Calculated properties

Calculations on the (100) Au3CuSn4 surface (No. 12) (slab thickness = 11.0 Å) with DFT (PBE) yield a specific surface energy of 0.77 J m-2.

Calculations on an atomically thin sheet of CdPTe3 (No. 148) (1 monolayer) with rev-vdW-DF2 yield a computed direct gap E_g,dir of 0.712 eV.

With vdW-DF-cx, we obtain for the (110) Si3Ge2C3 surface (No. 42) (slab thickness = 4.7 Å) an E_vac − E_VBM of 4.43 eV.

Calculations on the (010) β-TaNO surface (slab thickness = 10.1 Å) with r2SCAN meta-GGA yield an E_vac − E_VBM of 3.26 eV.